Calculated properties

According to r2SCAN, the (111) surface of Ni2FeO4 (Fd-3m) (ending in half a plane of Ni over Fe) has a WF of 4.28 eV.
According to r2SCAN, the (100) surface plane of Sr2CaPd4Sb3 (P-4m2, No. 115) (outermost layer SrPd2Sb2, subsurface SrCaPd2Sb) has a WF of 3.99 eV.